Computed values

crystal & space group & theory & remark & result \\
\hline
Li3InP2 & I-42d & ensemble Monte Carlo (on r2SCAN's valleys corrected by HSE06) & - & fall of the electrons' velocity between the field of its maximum and twice that field 25 %; maximum drift velocity of electrons 1.24 10⁷ cm/s; field at which electrons reach 90% of their maximum velocity 93 kV/cm; electron mobility along the field by Monte Carlo 260 cm²/(V s); field at the electrons' peak velocity 140 kV/cm; mean energy of electrons at 100 kV/cm 0.107 eV \\
monoclinic Li5MgZnAs3 (lithium magnesium zinc arsenide) & Cm & ensemble Monte Carlo (on r2SCAN's valleys corrected by HSE06) & - & fall of the electrons' velocity between the field of its maximum and twice that field 16 %; maximum drift velocity of electrons 1.04 10⁷ cm/s; field at which electrons reach 90% of their maximum velocity 100 kV/cm; electron mobility along the field by Monte Carlo 140 cm²/(V s); mean energy of electrons at 100 kV/cm 0.110 eV; mean velocity of electrons over their first 50 nm at 100 kV/cm 0.91 10⁷ cm/s \\
orthorhombic Sr2SnO4 (strontium tin oxide) & Cmce & ensemble Monte Carlo (on r2SCAN's valleys corrected by HSE06) & with imaginary phonons left out & fall of the electrons' velocity between the field of its maximum and twice that field 25 %; maximum drift velocity of electrons 1.88 10⁷ cm/s; field at which electrons reach 90% of their maximum velocity 480 kV/cm; electron mobility along the field by Monte Carlo 76 cm²/(V s); field at the electrons' peak velocity 660 kV/cm; mean energy of electrons at 100 kV/cm 0.046 eV \\
tetragonal In3GaP4 (indium gallium phosphide) & I-42m & ensemble Monte Carlo (on r2SCAN's valleys corrected by HSE06) & - & fall of the electrons' velocity between the field of its maximum and twice that field 30 %; maximum drift velocity of electrons 2.30 10⁷ cm/s; field at which electrons reach 90% of their maximum velocity 9.1 kV/cm; electron mobility along the field by Monte Carlo 4200 cm²/(V s); field at the electrons' peak velocity 13 kV/cm; mean energy of electrons at 100 kV/cm 0.787 eV \\
chalcopyrite InGaP2 & I-42d & ensemble Monte Carlo (on r2SCAN's valleys corrected by HSE06) & - & fall of the electrons' velocity between the field of its maximum and twice that field 25 %; maximum drift velocity of electrons 1.67 10⁷ cm/s; field at which electrons reach 90% of their maximum velocity 7.2 kV/cm; electron mobility along the field by Monte Carlo 3500 cm²/(V s); field at the electrons' peak velocity 10 kV/cm; mean energy of electrons at 100 kV/cm 0.458 eV \\
NaInP2 & P-421m & ensemble Monte Carlo (on r2SCAN's valleys corrected by HSE06) & - & fall of the electrons' velocity between the field of its maximum and twice that field 13 %; maximum drift velocity of electrons 0.78 10⁷ cm/s; field at which electrons reach 90% of their maximum velocity 82 kV/cm; electron mobility along the field by Monte Carlo 150 cm²/(V s); mean energy of electrons at 100 kV/cm 0.107 eV; mean velocity of electrons over their first 50 nm at 100 kV/cm 0.77 10⁷ cm/s \\
tetragonal GeSiS4 & P-4m2 & ensemble Monte Carlo (on r2SCAN's valleys corrected by HSE06) & - & fall of the electrons' velocity between the field of its maximum and twice that field 21 %; maximum drift velocity of electrons 1.45 10⁷ cm/s; field at which electrons reach 90% of their maximum velocity 110 kV/cm; electron mobility along the field by Monte Carlo 180 cm²/(V s); field at the electrons' peak velocity 160 kV/cm; mean energy of electrons at 100 kV/cm 0.078 eV \\
cubic InP & F-43m & ensemble Monte Carlo (on r2SCAN's valleys corrected by HSE06) & - & fall of the electrons' velocity between the field of its maximum and twice that field 34 %; maximum drift velocity of electrons 2.57 10⁷ cm/s; field at which electrons reach 90% of their maximum velocity 9.1 kV/cm; electron mobility along the field by Monte Carlo 4700 cm²/(V s); field at the electrons' peak velocity 13 kV/cm; mean energy of electrons at 100 kV/cm 0.987 eV \\